Within rev-vdW-DF2, Cu(CH₃)_ads → Cu_ads + CH₃_ads on copper (111) is found to have a Cu-C distance in the transition state (breaking bond) of 2.78 Å, a magnitude of the transition state's imaginary frequency (rigid slab) of 86 cm-1, a net Bader charge on the adsorbate in the transition state of -0.16 e and a zero-point correction to the forward barrier of -0.02 eV.